DFT results

| Formula | Space group | Functional | Remark | Formation energy per atom [eV/atom] |
|---|---|---|---|---|
| ordered Ge0.75Sn0.25 | P3m1 | DFT (r2SCAN) | - | 0.10 |
| TaZr2Mo5 | I4/mmm | PET-OMAD-S (machine-learned potential) | - | -0.02 |
| H4In3Te4Tl | P1 | rVV10 | - | -0.13 |
| Cu2MgTa | Fm-3m | DFT-LDA | - | 0.11 |
| ORb6Te2 | Fm-3m | r2SCAN+D3(BJ)-ATM | - | -1.22 |
| CuHgNaS4Si | I-4 | PET-MAD-S 1.6 (machine-learned potential) | - | -0.70 |
| La3Y3Zn3Al2Ga | Imm2 | hybrid DFT (HSE06) | - | -0.46 |
| GeNa2PbSe2Te2 | Fmm2 | rev-vdW-DF2 | doubtful: it includes the strain energy of another functional's geometry | -0.57 |